Computed values

| Crystal | Space group | Theory | Elongation of the equilibrium crystal habit | Flatness of the Wulff polyhedron | Wulff area fraction of the main facet family [%] | ⟨γ⟩_Wulff [J/m²] | Formation energy of a 5-nanometer particle [eV per atom] | Wulff crystal sphericity |
|---|---|---|---|---|---|---|---|---|
| monoclinic Sb3Te2Se2 | C2/m | r2SCAN+rVV10 | 1.05 | 1.318 | 36 | 0.26 | -0.061 | 0.91 |